{"compound": "⅓ CH3 + ⅓ Cl + ⅓ H on Si(111) at +2.5% strain", "method": "DFT (PBEsol)", "grafting energy (ΔE_graft) [eV per site]": -0.142}
{"compound": "⅓ Cl + ⅓ F + ⅓ H on diamond (111) at +3% strain", "method": "DFT (PBEsol)", "grafting energy (ΔE_graft) [eV per site]": 0.796}
{"compound": "−1.5%-strained Si(111) with a mixed 2:1 F/Cl termination", "method": "VASP (PBE)", "grafting energy (ΔE_graft) [eV per site]": -0.757, "ionisation energy [eV]": 6.19, "electron affinity χ [eV]": 5.75}
{"compound": "Si-face 3C-SiC(111) terminated with 2/3 Br and 1/3 NC", "method": "VASP (PBE)", "grafting energy (ΔE_graft) [eV per site]": 0.119, "ionisation energy [eV]": 7.62, "electron affinity χ [eV]": 6.27}